DFT results

tetragonal CuGaGeS₄ (I-4, No. 82) was studied in HSE, where its calculated band gap equals 2.83 eV.
Within HSE, tetragonal Ag₂HgSiSe₄ (I-42m, No. 121) is found to have a calculated band gap of 0.93 eV.
Within DD-r2SCANH with spin-orbit coupling, rhombohedral Mg₄TeS₃ (R3m, No. 160) is found to have a calculated band gap of 2.72 eV.
Within HSE, 2H delafossite AgAlO₂ is found to have a calculated band gap of 2.88 eV. Experiment gives AgAlO2 (β, cristobalite type) a band gap of 2.83 eV.
Within B3LYP, LiCuZrTe3 (C2/m) is found to have a calculated band gap of 1.39 eV.
Within r²SCAN, tetragonal Ca₄LaTe₅ (I4/m, No. 87) is found to have a calculated band gap of 0.00 eV.
tetragonal Ba₃In₂O₅F₂ (I4/mmm, No. 139) was studied in HSE, where its calculated band gap equals 3.22 eV.
orthorhombic MgZnS₂ (Pna2₁, No. 33) was studied in DD-r2SCANH with spin-orbit coupling, where its calculated band gap equals 4.87 eV.
Within G0W0 with spin-orbit coupling, Zn2GeSiP4 (I-4) is found to have a calculated band gap of 2.04 eV.
Within HSE, orthorhombic Mg₅ZnN₄ (Pmmn, No. 59) is found to have a calculated band gap of 2.05 eV.
tetragonal Mg₂Zn₃SeS₄ (I-4m2, No. 119) was studied in HSE, where its calculated band gap equals 3.53 eV.
SrV2O5 (Pmmn) was studied in HSE, where its calculated band gap equals 3.28 eV.
Within GGA-PBEsol, rhombohedral Y₂Zn₁₇ (R-3m, No. 166) is found to have a calculated band gap of 0.00 eV.
Within HSE, α-CF₄ is found to have a calculated band gap of 11.73 eV.
Within HSE, orthorhombic GaOF (Pmn2₁, No. 31) is found to have a calculated band gap of 4.11 eV.
Within HSE, BaMg2O3 (P-3m1) is found to have a calculated band gap of 2.79 eV.